Crystal & Symmetry & Case & Method & Remark & Isotropic ⁷⁵As hyperfine coupling a [MHz] & Axial ⁷⁵As hyperfine coupling b (A∥ = a + 2b) [MHz] \\
\hline
zinc-blende gallium(III) arsenide & #216 & interstitial C, charge 0, spin 1, about Cs symmetry, nucleus: As with 4 Ga at 2.42 to 2.46 Å, 4.91 Å from the atom with the most spin, mean of 2 alike & r2SCAN on HSE06 geometries & the isotropic part lacks core polarization; in a test radical the isotropic part was over 25% off the all-electron value & 33.0 & 4.64 \\